Simulation summary

Crystal & System & Theory & Remark & Result \\
\hline
(101) face of alpha-cristobalite SiO$_2$ carrying 4.9 hydroxyls per square nanometre as single silanols & O atom (in C6H20HfN3O3Zr; bonded to H and Zr; accepting an H bond from O) of the adsorbed product of the step Zr-O-H* + Hf(NMe2)4 → Zr-O-Hf(NMe2)3* + HNMe2 (earlier: ZrCl4 binds at O-H and loses Cl as HCl, then H2O replaces the grafted group's Cl with OH, releasing HCl (three times)), coverage 0.61 per nm² & PBEsol ΔSCF on r2SCAN+rVV10 geometries & its lab check passed, but had no case like this; the product may have lower forms & BE(O 1s) relative to E$_{vac}$ of the surface prior to adsorption (single-line experimental calibration) 537.80 eV; E$_B$(O 1s) − E$_B$(substrate O 1s) -0.14 eV \\
amorphous InGaZnO$_4$ & O atom (bonded to 1 In, 1 Ga and 1 Zn; to 2 In and 1 Ga without the defect; 1.79 Å from the defect) at an O vacancy (charge +2; the missing O was bonded to 2 Ga and 1 Zn; nearest metals Zn at 1.9 Å, Ga at 2.1 Å, Ga at 2.7 Å, In at 3.6 Å and Ga at 3.8 Å) & r²SCAN & such values missed their lab check; a learned potential made the glass; includes a lasting rearrangement of the glass & ¹⁷O QCC (C_Q) 5.67 MHz; asymmetry parameter η of the electric field gradient tensor 0.29 \\